First-principles data

With PET-OMat-S (machine-learned potential), we obtain for monoclinic LiLa₂RuO₆ in P2₁/c (-1.5% biaxial strain in the (010) plane) an E_strained − E_unstrained of 3.073 meV/atom and an average of the two in-plane principal stresses (tension taken as positive) of -2.705 GPa. Calculations on trigonal CdZnO₂ in P3m1 with PBE yield an average volume per atom of 14.4 Å^3/atom. With PBE, we obtain for Ga2Al2N3As in Pm (remark: doubtful: it includes the strain energy of another functional's geometry) a formation energy per atom of -0.47 eV atom⁻¹. Calculations on Ag2PbO2 in C2/c (-3% biaxial strain in the (001) plane) with PBE yield a calculated Eg of 1.24 eV. Calculations on SnS in Fm-3m (on the lattice of GeS) with PET-OMat-S (machine-learned potential) yield a second-order elastic constant C11 of 289.6 GPa, a second-order elastic constant C12 of 17.84 GPa and a second-order elastic constant C44 of -11.82 GPa. With PBE, we obtain for a sheet of Tl₂AlGaSe₂Te₂ (remark: doubtful) an electron affinity χ of 4.61 eV. Calculations on monoclinic NbWTi₂O₈ in Cm with r2SCAN+D3(BJ)-ATM yield an average volume per atom of 11.7 Å^3/atom. Calculations on trigonal Ti₂Si₃C₅ in P3m1 (on the lattice of Hf2Si3C5) with r2SCAN yield an orientationally averaged effective hole mass (harmonic average) of 0.701 m_e.